Simulation summary

| compound | symmetry | case | functional | result |
|---|---|---|---|---|
| HfGa | P-6m2 | (11-20) surface, 7.8 Å film | DFT-PBE | density of states within about 0.2 eV of the Fermi level 0.876 states/eV per atom |
| RuO2 | - | slab model of the (100) surface, thickness ≈ 9 Å, Se substituted for the outermost O | DFT (LDA) | density of states within about 0.2 eV of the Fermi level 0.623 states/eV per atom |
| (101)-oriented L10 FePt surface | P4/mmm | 4.4 Å thick | DFT-PBE | density of states within about 0.2 eV of the Fermi level 0.992 states/eV per atom; spin polarisation near the Fermi level -63.00 %; largest spin moment on one atom 3.061 μB |
| Au | Fm-3m | (111) surface, 11.8 Å film | LDA (VWN) | density of states within about 0.2 eV of the Fermi level 0.308 states/eV per atom |